Crystal; Case; Method; Remark; log10 uptake-rate ratio, Cu(111) over SiO2, at 150 °C (lower bound); log10 uptake-rate ratio, Cu(111) over SiO2, at 250 °C (lower bound); Upper bound on log10 of the uptake-rate ratio, Cu(111) to SiO2, at 150 °C; Upper bound on log10 of the uptake-rate ratio, Cu(111) to SiO2, at 250 °C
bare Cu(111) versus amorphous SiO2 with 4.1 OH per nm²; "initial uptake of bis(cyclopentadienyl)dimethylhafnium after the inhibitor bis(dimethylamino)dimethylsilane (100 Pa; a layer with a one-molecule gap in each cell wherever it stays), precursor at 10 Pa"; transition-state theory on rev-vdW-DF2//r2SCAN+rVV10 (no better than guessing on published processes); "this method missed its lab check on sticking probabilities; first steps on ideal surfaces, not a film's selectivity; one patch of a glass that a learned potential made; the limits are for a further step that takes 1 s or no time; the slab has a lower form; this approach missed its lab check on selectivity; uptake on Cu(111) may be too high; uptake on SiO2 is rough"; -5.6; -4.8; 0.0; -0.1